Computed values

Ti₂HfMg₃N₆ (C2/m) by hybrid DFT (HSE06) => theoretical smallest direct gap 2.41 eV, theoretical energy gap including spin-orbit interaction 1.49 eV, theoretical minimum vertical band gap in the presence of SOC 2.40 eV
V2Fe3Ge2 (R3m) by hybrid DFT (HSE06) => theoretical smallest direct gap 1.50 eV, theoretical energy gap including spin-orbit interaction 1.23 eV
C₁₂H₁₂CuN₁₂ (C2/c) by hybrid DFT (HSE06) => theoretical smallest direct gap 2.71 eV
RbRhS2 (R-3m) by hybrid DFT (HSE06) => theoretical smallest direct gap 2.38 eV, theoretical energy gap including spin-orbit interaction 2.18 eV
CdHgOSe (Pca2₁) by hybrid DFT (HSE06) => theoretical smallest direct gap 0.34 eV, theoretical energy gap including spin-orbit interaction 0.16 eV, theoretical minimum vertical band gap in the presence of SOC 0.24 eV
Zn₃Mg₃As₄ (Cm) by hybrid DFT (HSE06) => theoretical smallest direct gap 1.01 eV, theoretical energy gap including spin-orbit interaction 0.95 eV
IrRbO₄ (C2/c) by DFT (r2SCAN) => theoretical smallest direct gap 0.78 eV, theoretical energy gap including spin-orbit interaction 0.80 eV
InPO₄ (C222₁) by DFT (r2SCAN) => theoretical smallest direct gap 3.97 eV
Al2Se2S (C2/m) by hybrid DFT (HSE06) => theoretical smallest direct gap 2.93 eV, theoretical energy gap including spin-orbit interaction 2.82 eV
La₄C₇ (P2₁/c) by DFT (r2SCAN) => theoretical smallest direct gap 0.53 eV
C₁₇H₁₃NO₅ (P-1) by r²SCAN+rVV10 => theoretical smallest direct gap 2.22 eV
CsScP2Se3S4 (C2) by hybrid DFT (HSE06) => theoretical smallest direct gap 2.71 eV, theoretical energy gap including spin-orbit interaction 2.68 eV
SrZnGe2O6 (C2/c) by hybrid DFT (HSE06) => theoretical smallest direct gap 4.78 eV, theoretical energy gap including spin-orbit interaction 4.72 eV
SnInICl₂ (P1) by hybrid DFT (HSE06) => theoretical smallest direct gap 2.85 eV, theoretical energy gap including spin-orbit interaction 2.46 eV, theoretical minimum vertical band gap in the presence of SOC 2.60 eV
CsCuZnS2 (Cmme) by hybrid DFT (HSE06) => theoretical smallest direct gap 3.26 eV, theoretical energy gap including spin-orbit interaction 3.18 eV
MnSO₃ (R-3) by hybrid DFT (HSE06) => theoretical smallest direct gap 5.51 eV